Computed values

Within RPBE, a Ge dangling bond (backed by two Ge and one O) near the interface of HfO2 on Ge(001) (0.4 Å into the Ge from interface 2, the lower (001) face of Ge against HfO2, total charge 0, reaction: Ge• + H2 → Ge-H + H) (remark: one path at one site in one model; the released atom ends up bonded, not free; not checked against measurements) is found to have a reaction energy from isolated reactants to isolated products of 1.91 eV.

a near-interface N-Si2 dangling bond in the Si3N4/Si(001) system (0.4 Å into the Si from interface 1, total charge 0, reaction: N• + H2 → N-H + H) was studied in r2SCAN meta-GGA (remark: one path at one site in one model; the released atom ends up bonded, not free; not checked against measurements), where its reaction energy from isolated reactants to isolated products equals 0.79 eV.

a Si dangling bond (backed by one Ge, one O and one Si) near the interface of HfO2/SiO2 on Si0.75Ge0.25(001) strained to Si (0.6 Å into the Si0.75Ge0.25 from interface 1, the upper (001) face of Si0.75Ge0.25 against SiO2, total charge 0, reaction: Si• + HCl → Si-Cl + H) was studied in r2SCAN meta-GGA (remark: one path at one site in one model; the released atom ends up bonded, not free; an end point may not be fully relaxed; not checked against measurements), where its reaction energy from isolated reactants to isolated products equals 0.65 eV.

Within HISS, a threefold-coordinated Ga atom with one dangling bond and three N neighbours, near the interface between SiO2 and the polar faces of Al0.25Ga0.75N (0.6 Å into the Al0.25Ga0.75N from interface 1, the metal face, (0001), of Al0.25Ga0.75N against SiO2, total charge 0, reaction: Ga• + HF → Ga-F + H) (remark: one path at one site in one model; the released atom ends up bonded, not free; an end point may not be fully relaxed; not checked against measurements) is found to have a reaction energy from isolated reactants to isolated products of -0.38 eV.

Within r2SCAN+rVV10, an N DB with two Ga back bonds and one Al back bond near the Si3N4/Al0.25Ga0.75N interfaces on the polar faces (1.0 Å into the Al0.25Ga0.75N from interface 2, the N face, (000-1), of Al0.25Ga0.75N against Si3N4, total charge 0, reaction: N• + H2 → N-H + H) (remark: one path at one site in one model; the bonds that change differ from those named; the released atom ends up bonded, not free; an end point may not be fully relaxed; not checked against measurements) is found to have a reaction energy from isolated reactants to isolated products of 0.53 eV.

Within r2SCAN+rVV10, an O3≡Ge• dangling bond near the GeO2/Ge(001) interface (3.7 Å into the amorphous GeO2 from interface 2, total charge 0, reaction: Ge• + HCl → Ge-Cl + H) (remark: one path at one site in one model; the released atom ends up bonded, not free; an end point may not be fully relaxed; not checked against measurements) is found to have a reaction energy from isolated reactants to isolated products of 0.89 eV.

Within LC-ωPBE, a Si dangling bond (backed by three Si) near the interface of Al2O3 on Si(001) (0.5 Å into the Si from interface 2, the lower (001) face of Si against Al2O3, total charge 0, reaction: Si• + HF → Si-F + H) (remark: one path at one site in one model; the released atom ends up bonded, not free; an end point may not be fully relaxed; not checked against measurements) is found to have a reaction energy from isolated reactants to isolated products of 0.03 eV.

a Ga dangling bond (backed by two As and one O) near the interface of Al2O3 on Ga-terminated GaAs(001) (0.5 Å into the GaAs from interface 2, the lower cation-terminated (001) face of GaAs against Al2O3, total charge 0, reaction: among the atoms of Ga• + HCl, a step that breaks Ga-As, O-Al, O-Al and O-H and forms Ga-H, Al-O and O-Al) was studied in HISS (remark: one path at one site in one model; an end point may not be fully relaxed; may include a change elsewhere in the stack; not checked against measurements), where its reaction energy from isolated reactants to isolated products equals 0.71 eV.